{"formula": "Ir2TiAl4 intermetallic", "sg": "No. 166", "case": "in the unit cell of Ir2CuAl4", "xc": "r²SCAN+rVV10+SOC", "calculated electronic band gap [eV]": 0.00}
{"formula": "ThCr2Si2-type Co2LaP2", "sg": "No. 139", "case": "at 2 GPa", "xc": "PBEsol", "lowest Γ-point phonon frequency excluding acoustic modes (imaginary reported as negative) [cm⁻¹]": 121.3}
{"formula": "Sc4Au3In", "sg": "R-3m", "xc": "PBEsol", "remark": "without LO-TO splitting", "highest optical phonon frequency at Γ [cm⁻¹]": 221}
{"formula": "gallium silicide (Ga5Si)", "sg": "No. 189", "xc": "HSE06", "average volume per atom [A^3/atom]": 17.8}
{"formula": "Y3GeC", "sg": "Pm-3m", "xc": "r²SCAN-L", "average volume per atom [A^3/atom]": 22.1}
{"formula": "Pd3Bi intermetallic", "sg": "No. 59", "case": "in the unit cell of Pd3Sn", "xc": "r2SCAN", "average nearest-neighbor distance [Å]": 2.770, "average of the 12 shortest interatomic distances from the Bi site [Å]": 2.834}
{"formula": "chromium indium boride (Cr2InB2)", "sg": "No. 65", "case": "uniaxial strain ∥ [010]: +4.5%", "xc": "SevenNet-l3i5 (machine-learned potential)", "remark": "without LO-TO splitting", "highest optical phonon frequency at Γ [cm⁻¹]": 962}
{"formula": "MgTaN2", "sg": "I41/amd", "xc": "HSE06", "average volume per atom [A^3/atom]": 10.1}
{"formula": "Al2In2AsSb3", "sg": "No. 156", "xc": "PET-MAD-S 1.6+D3(BJ) (machine-learned potential)", "lowest Γ-point phonon frequency excluding acoustic modes (imaginary reported as negative) [cm⁻¹]": 30.65}
{"formula": "CoCu2 intermetallic", "sg": "No. 189", "xc": "mTASK", "net magnetic moment μ [μB per atom]": 0.64}
{"formula": "iron zinc silicide (Fe6ZnSi)", "sg": "No. 123", "case": "in the unit cell of Fe6SnSi", "xc": "PBEsol+SOC", "DOS near EF (about ±0.2 eV) [states/eV per atom]": 0.886, "highest spin moment of any atom [μ_B]": 2.457, "maximum absolute site-resolved orbital moment m_orb [μ_B]": 0.065}
{"formula": "sodium indium gallium iodide (NaIn2GaI4)", "sg": "No. 10", "case": "uniaxial strain ∥ [001]: +1.5%", "xc": "r2SCAN", "remark": "without LO-TO splitting", "highest optical phonon frequency at Γ [cm⁻¹]": 125}